First-principles data

RPBE on r²SCAN+rVV10 geometries predicts that one Ag atom on free-standing monolayer 1H-MoS2 with one S vacancy in the top face, under 6% biaxial tensile strain (remark: the same calculation in r2SCAN+rVV10 missed its lab check) has an E_sheet + E_free atom − E_sheet+atom at the most stable site of 2.28 eV, a transition-state energy relative to the isolated atom, for passage through the sheet of 0.88 eV, a most favourable site energy, adatom on the perfect sheet taken as zero of -1.93 eV and a transition-state energy of through-layer migration, adatom on the pristine layer as reference of 1.23 eV.

TASK on r²SCAN geometries gives P-4m2 Si3Ge with 3.8×10²⁰ In atoms/cm³ occupying 1.04% of the Si positions (ordered alloy, periodic array of neutral dopants, site beside 2 Si and 2 Ge, at the undoped r2SCAN lattice, site symmetry mm2, no spin-orbit coupling) (remark: the same calculation in HSE06 missed its lab check; another form is close in energy, and other methods may prefer it) a hole Drude effective mass of 0.323 mₑ and a bare plasma frequency ω_p of 1.27 eV.

r²SCAN with semicore states predicts that an In atom (bonded to 6 O at 2.16 to 2.26 Å) in amorphous In-Ga-Zn-O (In:Ga:Zn = 2:1:1) (defect-free, quenched sample 6) (remark: such values missed their lab check, which had only other elements; a learned potential made the glass) has a ¹¹⁵In nuclear quadrupole coupling constant (C_Q) of 154 MHz.

hybrid DFT (HSE06) gives B on As's site in In3AlAs4 [P-43m] (an ordered alloy) (remark: spin-orbit coupling matters here, and is left out) an ε(-/2-) − E_v of 0.43 eV and an E_c − ε(-/2-) of 0.60 eV.

DFT (r2SCAN) gives an interstitially incorporated N2 molecule in amorphous-phase In2O3 (Fermi level at the conduction band minimum, against N2 gas) (remark: a learned potential made the glass; not checked against measurements; without dispersion) a standard deviation of the formation energy across sites adjacent to voids in charge state 0 of 0.27 eV.

r²SCAN on r²SCAN+rVV10 geometries gives a C atom (bonded to 3 H and N; one of 10 alike) of intact adsorbed Ta(NMe2)5 on Ru(0001) surface with a 1/4 ML p(2×2) oxygen adlayer in hcp hollow sites (coverage 0.99 per nm²) a Q_Bader of C (ground state) of 0.40 e and a spread of the C 1s initial-state shifts across like atoms (highest minus lowest) of 0.71 eV.

DD-PBE0 on HSE06 geometries gives a gallium-for-silicon substitution adjacent to a nitrogen-for-oxygen substitution (GaSi–NO) in alpha-quartz SiO2 (charge 0, spin 1, about C1 symmetry, nucleus: Ga with 3 O at 1.76 to 1.77 Å and 1 N at 2.00 Å, part of the defect, 2.0 Å from the atom with the most spin) (remark: the isotropic part lacks core polarization) an isotropic hyperfine parameter a(⁶⁹Ga) of -45.2 MHz and a dipolar hyperfine coupling T(⁶⁹Ga) (A∥ = A_iso + 2T) of 1.06 MHz.

r²SCAN ΔSCF on r²SCAN+rVV10 geometries gives a C atom (in C6H7; bonded to H and 2 C; one of 4 alike) of reacted Pt(MeCp)Me3 (split into C8H13Pt (on Si) and CH3 (on Si)) on bare (100)-oriented silicon surface with asymmetric dimers in a primitive (2×2) pattern (coverage 0.85 per nm²) (remark: not checked against measurements; other products may be lower) an initial-state part of the C 1s shift (relative to C bonded to H, 2 C and Pt in gaseous Pt(MeCp)Me3, 1.43, 1.43 and 2.33 Å from its heavy neighbours) of 1.01 eV.

DD-RSH-CAM predicts that a hafnium-for-arsenic substitution (HfAs) in As2Se3 [C2/m] (on the 4i site with 6 Se neighbours at a mean 2.68 Å) (remark: spin-orbit coupling matters here, and is left out; less sure for a partly filled d or f shell; this method missed its lab check) has an ε(+/-) − E_v of 0.78 eV and an E_c − ε(+/-) of 0.16 eV.

HSE06 + Boltzmann transport with a constant mean free path gives Sc4Ir7Ge6 [Im-3m] (r2SCAN structure) (remark: the same calculation in r2SCAN missed its lab check) a single-band carrier concentration at 295 K from the absolute value of the mean R_H of 5.50 ×10²² cm⁻³ and a Hall mobility per nm of mean free path at 295 K of 0.438 cm2/V·s.

DFT (PBEsol) predicts that Ir5/Cu(100) (lowest form found, unreacted with the surface) (remark: the same calculation in r2SCAN+rVV10 missed its lab check; a larger cell may hold a lower, longer shape; rests on an intact structure that is metastable against reacting with the surface) has a reaction energy for dissociation into adsorbed fragments of 3 and 2 atoms of 1.68 eV.

hybrid DFT (HSE06) gives a copper-for-gallium substitution (CuGa) in wurtzite GaN (charge 0, spin 1, about Cs symmetry, nucleus: Ga with 4 N at 1.94 to 1.95 Å, 3.23 Å from the atom with the most spin, mean of 2 alike) a ⁶⁹Ga quadrupolar coupling constant C_Q of -3.67 MHz, an EFG asymmetry parameter η of 0.67, a Voronoi atomic spin population ρ of 0.000 electrons, an atomic s spin population ρ_s (PAW sphere) of -0.003 electrons, a p contribution to the site's PAW-sphere spin magnetisation of -0.003 electrons and an integrated d spin density inside the atomic PAW sphere of 0.005 electrons.

PBE0-D3(BJ)/SMD//B3LYP-D4 with no outer waters and a literature proton hydration energy gives the dissociation of [Al(SO4)(H2O)5]⁺ into [Al(SO4)(OH)(H2O)4] and H⁺ in aqueous solution (ligand, in any protonation state: sulfate) (remark: the same calculation in ωB97M-V/SMD missed its lab check; the method's mean absolute error on like measurements is 4.1 log units) a dissociation constant (pKa, 25 °C) of 2.6.

rev-vdW-DF2 predicts that *Al(C2H5)3Br + *ScBr2 → *Al(C2H5)2Br + *Sc(C2H5)Br2 on the mixed Al/Sc-terminated Al3Sc(111) surface (remark: this method puts whole depositions too far uphill) has a reaction energy with each species adsorbed separately of -0.75 eV.

LC-ωPBE-D3(BJ)/SMD//B3LYP-D4 with no outer waters gives the aqueous-phase ligand substitution step [SiO(C6H4O2)(OH)2]²⁻ + C6H6O2 ⇄ [Si(C6H4O2)2(OH)2]²⁻ + H2O (ligand, in any protonation state: catecholate) (remark: not checked against measurements, and ωB97M-V/SMD's mean absolute error on binding constants is 8.1 log units) a common logarithm of the reaction equilibrium constant at 25 °C of 11.6.

r²SCAN-D4//ωB97X-D3(BJ) predicts that gaseous CoS⁺ (quintet, cation of: cobalt monosulfide) (remark: the triplet is spin-contaminated, so the true gap may differ much) has an E(triplet) − E(quintet) of 0.50 eV.